cubic Laves phase Co2Nb, chromium substitutional on cobalt, substitution level 1/16 | optB88-vdW (remark: doubtful: it includes the strain energy of another functional's geometry) | substitutional energy 0.10 eV
MgBeSn2As4 (space group I-4), Sr substituting for Mg, 1 in 4 | r²SCAN+rVV10 (remark: doubtful: it includes the strain energy of another functional's geometry) | substitutional energy 0.63 eV
trigonal HgPSb (space group P3m1), germanium substitutional on antimony, substitution level 1/9 | hybrid DFT (HSE06) (remark: doubtful: it includes the strain energy of another functional's geometry) | substitutional energy -0.11 eV
orthorhombic B4Mg (space group Pnma), palladium substitutional on magnesium, substitution level 1/8 | DFT (r2SCAN) (remark: doubtful) | substitutional energy 2.11 eV
cubic Laves phase Co2Ti, potassium substitutional on titanium, substitution level 1/8 | optB86b-vdW (remark: doubtful: it includes the strain energy of another functional's geometry) | substitutional energy 4.98 eV
weberite-type Ag2O7Te2, niobium substitutional on tellurium (site 2 of 2), substitution level 1/8 | hybrid DFT (HSE06) | substitutional energy -6.14 eV
orthorhombic Al5N3O3 (space group Pmm2), phosphorus substitutional on oxygen (2-fold site), substitution level 1/12 | DFT (LDA) (remark: doubtful: it includes the strain energy of another functional's geometry) | substitutional energy 6.32 eV
tetragonal CHf3N2 (space group P4/mmm), zirconium substitutional on hafnium (next to 2 C and 4 N), substitution level 1/24 | DFT-PBEsol | substitutional energy 0.01 eV
orthorhombic CaO4Ti2 (space group Cmcm), chromium substitutional on calcium, substitution level 1/6 | DFT-PBEsol | substitutional energy 3.91 eV
triclinic Pd7Sc3 (space group P-1), zinc substitutional on palladium (site 4 of 4), substitution level 1/21 | MACE-MPA-0 (machine-learned potential) | substitutional energy 0.24 eV
A15 V3Pd (space group Pm-3n), Ti substituting for Pd, 1 in 8 | hybrid DFT (HSE06) | substitutional energy -0.03 eV
tetragonal Al2CuO4 (space group I4_1/amd), cadmium substitutional on copper, substitution level 1/4 | MACE-MPA-0 (machine-learned potential) | substitutional energy -1.07 eV
tetragonal GeS2 (space group I-42d), rhenium substitutional on germanium, substitution level 1/10 | AM05 (remark: doubtful: it includes the strain energy of another functional's geometry) | substitutional energy 1.71 eV
IrAl6Si2 (space group P31m), Ru substituting for Ir, 1 in 6 | DFT (LDA) (remark: doubtful: it includes the strain energy of another functional's geometry) | substitutional energy 0.81 eV
Ba2GeSe4 (space group P21/m), Sn substituting for Ge, 1 in 4 | BLYP (remark: doubtful: it includes the strain energy of another functional's geometry) | substitutional energy -0.02 eV
K2CdO2 (space group Pbcn), Ca substituting for K, 1 in 16 | DFT-PBEsol | substitutional energy -1.59 eV
orthorhombic Co9NbTiW (space group Amm2), aluminum substitutional on cobalt (next to 8 Co, 2 Nb and 2 W), substitution level 1/18 | MS1 (remark: doubtful: it includes the strain energy of another functional's geometry) | substitutional energy -0.23 eV
Sr2Au3Sn4Ge (space group C222), Cu substituting for Au (5-fold site), 1 in 9 | DFT-PBEsol | substitutional energy 0.55 eV
Cu3AsS4 (space group I-42m), Zn substituting for As, 1 in 5 | SOGGA (remark: doubtful: it includes the strain energy of another functional's geometry) | substitutional energy -0.81 eV
trigonal Ag4SrZn (space group P3m1), calcium substitutional on strontium, substitution level 1/9 | MACE-MPA-0 (machine-learned potential) | substitutional energy 0.13 eV
tetragonal AgCuSe4SnZn (space group I-4), hafnium substitutional on tin, substitution level 1/4 | MACE-MPA-0 (machine-learned potential) | substitutional energy -1.86 eV
hexagonal LaMg2Zn3 (space group P6/mmm), copper substitutional on magnesium, substitution level 1/12 | r²SCAN+SOC (remark: doubtful: it includes the strain energy of another functional's geometry) | substitutional energy -0.10 eV
Y5Pt2Ag (space group Fmmm), Ir substituting for Pt, 1 in 8 | DFT (r2SCAN) | substitutional energy 0.58 eV
orthorhombic SeV (space group Cmcm), molybdenum substitutional on vanadium, substitution level 1/16 | PET-OMat-S (machine-learned potential) (remark: doubtful) | substitutional energy 1.39 eV
orthorhombic NaNb3O8 (space group Pmmn), hafnium substitutional on niobium (4-fold site), substitution level 1/12 | DFT-PBEsol | substitutional energy 0.59 eV
hexagonal Ga2PdPtTi2 (space group P-6m2), germanium substitutional on gallium (next to 3 Pd, 2 Pt and 6 Ti), substitution level 1/12 | DFT (r2SCAN) | substitutional energy 0.14 eV
cubic AlB3N4 (space group P-43m), germanium substitutional on boron, substitution level 1/12 | DFT (r2SCAN) | substitutional energy 5.42 eV
orthorhombic CsMgRbSn (space group Amm2), antimony substitutional on tin (site 1 of 2), substitution level 1/8 | DFT (LDA) (remark: doubtful: it includes the strain energy of another functional's geometry) | substitutional energy -0.77 eV
cubic O4SrY2 (space group Fd-3m), lutetium substitutional on yttrium, substitution level 1/8 | r²SCAN-L (remark: doubtful: it includes the strain energy of another functional's geometry) | substitutional energy 0.09 eV
cubic Al16Rh7Ti6 (space group Fm-3m), copper substitutional on rhodium (site 1 of 2), substitution level 1/7 | MACE-MPA-0 (machine-learned potential) | substitutional energy 1.79 eV
orthorhombic AuGaZr (space group Pnma), zinc substitutional on gallium, substitution level 1/8 | DFT (r2SCAN) (remark: doubtful: the cells may differ in a second way, such as a distortion that only some of them made, so their differences needn't come from the stated change) | substitutional energy 1.06 eV
rhombohedral AgCo (space group R-3m), ruthenium substitutional on cobalt, substitution level 1/16 | MACE-MPA-0 (machine-learned potential) | substitutional energy 0.26 eV